## Ti2RuO7 (P2_1/c)
r2SCAN+rVV10 results
average volume per atom: 10.7 Å³ per atom

## SrGe2VO6 (C2/c), start: HSE06
spin-polarised G₀W₀@HSE06 (with r2SCAN+U's spin-orbit coupling added) results
HSE06+G0W0 band gap with spin-orbit coupling: 2.59 eV
conduction-band-edge exchange splitting ΔEex (G₀W₀/HSE06 + SOC): 0.00 eV
HSE06+G0W0+SOC energy of the lowest empty d level relative to the conduction band minimum: 2.68 eV

## Fe4Co3Ga (P4/mbm)
r²SCAN results
rigidity modulus: 93 GPa
Young's modulus: 237 GPa

## AlGe4N5 (Cmc2_1)
r²SCAN results
formation energy from the elements: -0.30 eV/atom

## ZnSn2Sb2 (F222)
r2SCAN+rVV10 results
ρ_calc: 5.70 g/cm^3
energy relative to competing phases: 5 meV per atom
atomisation energy per atom: 2.90 eV/atom
DOS(EF): 0.01 per eV per atom

## AgNiFe9F30 (P-1)
r2SCAN+U results
ρ_calc: 3.68 g/cm^3
energy relative to competing phases: 15 meV per atom

## YThAu2AlSn (P-4m2)
r²SCAN results
bulk elastic modulus: 93 GPa

## Zn2AuSbO6 (P4_2/mmc)
r2SCAN+rVV10 results
formation energy from the elements: -1.20 eV/atom

## GaZr2MoN5 (P1)
r²SCAN results
ρ_calc: 6.28 g/cm^3
energy relative to competing phases: 42 meV per atom
atomisation energy per atom: 6.05 eV/atom

## Sc4C2SBrCl (P6_3mc)
HSE06 results
calculated energy band gap: 0.97 eV

## Ba3YN3 (P-3)
r²SCAN results
formation energy from the elements: -0.85 eV/atom

## Sr2Ti2RuN5 (Immm)
r²SCAN results
ρ_calc: 5.36 g/cm^3
energy relative to competing phases: 50 meV per atom
atomisation energy per atom: 5.56 eV/atom
DOS(EF): 0.48 per eV per atom

## MnZnAl2 (I4/mmm)
r²SCAN results
average volume per atom: 14.1 Å³ per atom

## Cr2Ge (P-3m1)
r²SCAN results
rigidity modulus: 46 GPa
Young's modulus: 119 GPa

## MgInN (P-3m1)
r²SCAN results
ρ_calc: 5.05 g/cm^3
energy relative to competing phases: 138 meV per atom
atomisation energy per atom: 3.36 eV/atom
DOS(EF): 0.16 per eV per atom

## BeThN2 (I-42d)
HSE06 results
calculated smallest direct gap: 2.52 eV

## ScTi4Mn2 (I4/mmm)
r²SCAN results
min ω_opt(Γ): 81 1/cm
ω_max(Γ) without LO-TO splitting: 262 1/cm

## YAgO2 (P63/mmc), (10-10) surface
r²SCAN results
valence band maximum below the vacuum level: 5.30 eV

## BeMoN2 (P6_3mc)
HSE06 results
calculated energy band gap: 1.68 eV

## Ni3GaP3 (I4/mmm)
r2SCAN+rVV10 results
average volume per atom: 14.0 Å³ per atom

## La10ThCoNiSb11 (P1), double counting: fixed, bands: r2scan, kelvin: 600
r2SCAN+DMFT at 600 K with a fixed double counting, paramagnetic results
energy gap from paramagnetic DMFT: 0.0 eV
maximum persistent local magnetic moment along one axis in the paramagnetic state (DMFT): 0.64 Bohr magnetons
largest DMFT instantaneous on-site magnetic moment (z component): 1.42 Bohr magnetons

## CsGe (P-43n)
r²SCAN results
formation energy from the elements: -0.32 eV/atom

## La2Co2O5 (Pnma)
r2SCAN+U results
rigidity modulus: 38 GPa
Young's modulus: 103 GPa

## Ga2RuOS2 (P2_1/c)
r2SCAN+rVV10 results
formation energy from the elements: -0.81 eV/atom